First-principles data

1. reaction Ru(dmpd)2(g) + 39/2 O2(g) → Ru(s) + 14 CO2(g) + 11 H2O(g), dmpd: 2,4-dimethylpentadienyl: rev-vdW-DF2 (remark: this method missed its lab check, putting depositions too far uphill) electronic energy change of the reaction, ΔE -80.86 eV, reaction Gibbs energy at 200 °C with all gaseous species at partial pressures of 1 bar -83.22 eV, reaction Gibbs energy at 300 °C with all gaseous species at partial pressures of 1 bar -83.81 eV, reaction Gibbs energy at 400 °C with all gaseous species at partial pressures of 1 bar -84.40 eV